Computed values

Q: What does an optimally tuned hybrid with spin-orbit coupling give for BeGa2SiN4 [I-4]?
A: The calculated band gap is 5.26 eV.

Task: estimate the HSE06 result for Tl2SrTe2 [R-3m].
Answer: calculated band gap 1.49 eV

Q: What does r2SCAN give for Y4MgI [P-6m2]?
A: The calculated band gap is 0.00 eV.

Q: What does HSE06 give for Cs2Mg2PtTiSb2O12 [P-1]?
A: The calculated band gap is 3.29 eV.

Q: What does r2SCAN+rVV10 give for beta-CsSnI3?
A: The calculated band gap is 0.48 eV.

Task: estimate the r2SCAN+rVV10 result for MgNiTe [F-43m].
Answer: calculated band gap 0.00 eV

Q: What does HSE06 give for GdAg8CuHg14Ga8S32 [P1]?
A: The calculated band gap is 1.27 eV.

Task: estimate the r2SCAN result for Ba2MgO3 [Immm].
Answer: calculated band gap 1.95 eV

Task: estimate the HSE06 result for Nd8PoO3(AsO4)7F [P1] (remark: 4f levels left out).
Answer: calculated band gap 5.54 eV

Task: estimate the HSE06 result for SrAgGeTaO6 [P4/nmm].
Answer: calculated band gap 4.75 eV

Q: What does r2SCAN give for orthorhombic PbZrO3?
A: The calculated band gap is 3.26 eV.

Q: What does HSE06 give for delafossite YCuO2 [R-3m]?
A: The calculated band gap is 3.93 eV.
As measured, YCuO2 (phase not stated) has an optical gap of 3.5 eV.

Task: estimate the r2SCAN result for W2Se3S [R3m].
Answer: calculated band gap 1.32 eV

Task: estimate the HSE06 result for Ti6Ga2O [Fm-3m].
Answer: calculated band gap 0.31 eV

Q: What does HSE06 give for Zn3Ni2F14 [R-3]?
A: The calculated band gap is 2.55 eV.

Task: estimate the r2SCAN result for SnTa4O11 [P6_322].
Answer: calculated band gap 2.60 eV

Q: What does HSE06 give for ZnTiN2 [Cm]?
A: The calculated band gap is 3.09 eV.

Task: estimate the DD-r2SCANH with spin-orbit coupling result for LuIn(BO3)2 [R-3].
Answer: calculated band gap 7.34 eV

Task: estimate the r2SCAN result for Pd13Be11Ga2 [Immm].
Answer: calculated band gap 0.00 eV

Q: What does HSE06 give for SnB4O7 [P-1]?
A: The calculated band gap is 4.32 eV.

Q: What does HSE06 give for AlGeTe [R-3m]?
A: The calculated band gap is 1.28 eV.

Q: What does HSE06 give for high-temperature BaGeO3?
A: The calculated band gap is 5.50 eV.

Q: What does HSE06 give for Mg3(SO4)2(SeO4) [Pnma]?
A: The calculated band gap is 6.25 eV.

Q: What does r2SCAN give for orthorhombic GdTiO3?
A: The calculated band gap is 0.07 eV.